Task: estimate the r2SCAN on HSE06 geometries result for the (H$_{\mathrm{i}}$ + Mg$_{\mathrm{Al}}$) complex in 2H-aluminium nitride (charge -1, spin 1/2, about Cs symmetry, nucleus: N with 3 Al at 1.84 to 1.87 Å, 1 Mg at 2.04 Å and 1 H at 2.07 Å, 2.07 Å from the atom with the most spin, mean of 2 alike) (remark: this charge is never the stable one; in a test radical the isotropic part was over 25% off the all-electron value).
Answer: isotropic ¹⁴N hyperfine coupling a 21.9 MHz and axial ¹⁴N hyperfine coupling b (A∥ = a + 2b) 5.23 MHz